First-principles data

- Fe₂CoMn (space group R3m), biaxial ε∥ = -0.5%, (0001) plane: MEAM (force field) atomic volume 11.6 Å³ per atom
- HfTi₃O₈ (space group C2/m), +1.6% uniaxial strain parallel to [001]: PET-OMat-S (machine-learned potential) atomic volume 11.2 Å³ per atom